Y-Ni-Zn compound Y₁₀NiZn₃ (P6₃/mmc) by DFT-r2SCAN -> N(EF) 0.60 per eV per atom
Sc2Rh2Ga3 (C2/m) by DFT-r2SCAN -> N(EF) 0.46 per eV per atom